{"compound": "rhombohedral Al3ScZnMgO8", "space_group": "R3m, #160", "method": "rigid-ion Morse (force field)", "bulk modulus B0 [GPa]": 202}
{"compound": "cubic SnRbCsCl6", "space_group": "F-43m, #216", "method": "MACE-MPA-0 (machine-learned potential)", "bulk modulus B0 [GPa]": 8}